Simulation summary

Q: What does GGA-PBE give for Na2IrSi3 [P6_3/mmc, No. 194]?
A: The net magnetization is 0.00 Bohr magnetons per atom.